Computed values

We ran r2SCAN meta-GGA on KLaRu₂O₆ [I-42m, tetragonal] and found that its volume per atom is 12 Å^3/atom.